{"compound": "O2* dissociation to 2 O* on Ru(10-15) + 1.2 dmpd/nm²", "system": "1.69 nm² cell, dmpd: 2,4-dimethylpentadienyl", "method": "harmonic transition-state theory on rev-vdW-DF2", "remark": "this method missed its lab check on clean surfaces' barriers", "log10 of the backward rate constant in s⁻¹ (300 °C, per site at unit coverages)": -17.6}
{"compound": "the reaction SiH2N(CH3)2* → SiHN(CH3)2* + H* on Co/Si-terminated CoSi2(110)", "method": "harmonic transition-state theory on rev-vdW-DF2", "remark": "this method missed its lab check on barriers", "log10 of the backward rate constant in s⁻¹ (300 °C, per site at unit coverages)": 11.8}
{"compound": "SiI3(ads) → SiI2(ads) + I(ads) on HfSi(210) (Si termination, b < c < a setting)", "method": "harmonic transition-state theory on RPBE//rev-vdW-DF2", "remark": "further bonds break past the saddle", "log10 of the backward rate constant in s⁻¹ (300 °C, per site at unit coverages)": 7.8}
{"compound": "dissociation of adsorbed Si3H8 into SiH3SiHSiH3* and H* on the Co/Si-terminated (100) surface of CoSi at a Cp precoverage of 1.9 nm⁻²", "system": "supercell area of 1.56 nm²", "method": "harmonic transition-state theory on RPBE//rev-vdW-DF2", "log10 of the backward rate constant in s⁻¹ (300 °C, per site at unit coverages)": 6.3, "log10 of the reaction probability per collision from the gas (300 °C, if the layer doesn't block it)": 0.0}
{"compound": "the reaction SiH4* → SiH3* + H* on Ni/Si-terminated NiSi(111) precovered with 1.9 Me-amd per nm²", "system": "1.54 nm² cell, Me-amd: N,N'-dimethylacetamidinate", "method": "harmonic transition-state theory on optB88-vdW//rev-vdW-DF2", "remark": "the same calculation in rev-vdW-DF2 missed its lab check on clean surfaces' barriers; the layer rearranges into a higher form than its reference, and a lower one may exist; the search may have missed a lower arrangement of the layer", "log10 of the backward rate constant in s⁻¹ (300 °C, per site at unit coverages)": -0.2}
{"compound": "HCOOH* → HCOO* + H* on Mo(110) already carrying 4.5 × 10¹⁴ N(CH3)2/cm²", "system": "supercell area of 1.12 nm²", "method": "harmonic transition-state theory on RPBE//rev-vdW-DF2", "remark": "the layer rearranges into a higher form than its reference, and a lower one may exist; an adsorbed state may be short-lived; the barrier may be too high, as the path starts above the reactants' lowest state", "log10 of the backward rate constant in s⁻¹ (300 °C, per site at unit coverages)": 4.4}
{"compound": "reaction Rh(MeCp)* + O* → Rh(cyclo[C(CH2)CHCHCHCH])* + OH* on Rh(100)", "method": "harmonic transition-state theory on RPBE//rev-vdW-DF2", "remark": "an adsorbate's ring lies on the surface, and has nearly left its metal; the barrier may be far too high, as the path may not begin at the reactant's lowest pose", "log10 of the backward rate constant in s⁻¹ (300 °C, per site at unit coverages)": 0.5}